DFT results

Compound, Space group, Case, Theory, Result
YSc2InN4, I4/mmm, "(100) surface, 7.0 Å film", PET-OMAD-S (machine-learned potential), specific surface energy 1.05 J m⁻²
GeSnO4, Cmmm, "In substituting for Ge, 1 in 4", DFT-PBEsol, ΔE_sub 2.19 eV
orthorhombic Sn₂ZnO₅, No. 63, -, rigid-ion Morse (force field), volume 12.9 Å³ per atom
GeSc₂Te₄, -, "substitutional antimony on the germanium site (SbGe) in a sheet, substitution level 1/4", DFT (LDA), work function Φ 4.78 eV
hexagonal VRu₃Zr₃Si₂, No. 189, -, DFT-PBE, "near-Fermi-level density of states (DOS, window half-width ≈ 0.4 eV) 0.631 states/eV per atom"
Ag2Se, P212121, -, LAK, computed energy gap between occupied and unoccupied states 0.040 eV
orthorhombic ordered PtGe₀.₅Si₀.₅, No. 31, -, DFT-PBEsol, lattice parameter along the a axis 3.638 angstrom; lattice parameter b 5.707 angstrom; lattice parameter c 5.982 angstrom; D_calc 13.13 g/cm3; mean NN distance 2.458 angstrom; shortest interatomic distance d_min 2.420 angstrom
Heusler Co₂MnSi, -, "(1 1 0) facet, 7.9 Å thin film", vdW-DF2, "near-Fermi-level density of states (DOS, window half-width ≈ 0.2 eV) 0.670 states/eV per atom; spin polarization near E_F 14.63 %; largest local spin magnetic moment μ_spin 3.524 μ_B"